DFT results

Task: estimate the r2SCAN result for MnFeIr6 in P4/mmm.
Answer: interband part of Im ε(ω) at a photon energy of 3 eV 20 and interband part of Im ε(ω) at a photon energy of 5 eV 7.4

Task: estimate the r2SCAN result for V4NiRu5 in P4/mmm.
Answer: interband part of Im ε(ω) at a photon energy of 3 eV 34 and interband part of Im ε(ω) at a photon energy of 5 eV 11